Calculated properties

C5H7O2⁻ dissolved in water, singlet; ligand, in any protonation state: acetylacetonate | ωB97M-V/SMD//B3LYP-D4 with no outer waters | ε_HOMO: -7.917 eV | LUMO level (possibly a diffuse orbital): 1.159 eV | gas-to-solution transfer energy (continuum solvent model): -252.1 kJ/mol | μ about the COM: 3.38 D